DFT results

C11b Ti2Pd, Pd-site Sb (Sb_Pd), 1 out of 9
functional: MACE-MPA-0 (machine-learned potential)
energy of substitution: 1.0 eV